Simulation summary

CsHI2 (I4/mcm) / r²SCAN / electronic permittivity by r2SCAN 3.20
CoSc7Cl12 (R-3) / r2SCAN+rVV10 / magnetic moment 0.0 μB/atom
NaCl-type LuTe / r²SCAN / formation energy -1.2 eV/atom
LiGaF4 (P2/c) / r²SCAN / magnetic moment 0.0 μB/atom
nadorite (PbSbO2Cl) / HSE / calculated least direct gap 2.80 eV
I1 Sc1 Te1 (F-43m, cubic) / r2SCAN+D4 / volume 34 Å³/atom
Li1 Ni3 O4 (I4/mmm, tetragonal) / r²SCAN / formation energy -1.3 eV/atom
γ-CuBr (F-43m) / r²SCAN / density 5.27 g/cm³ / energy above competing phases 48 meV/atom / cohesive energy 2.94 eV/atom [expt.: density 5.06 g/cm³ (sphalerite), cohesive energy 2.9 eV per atom]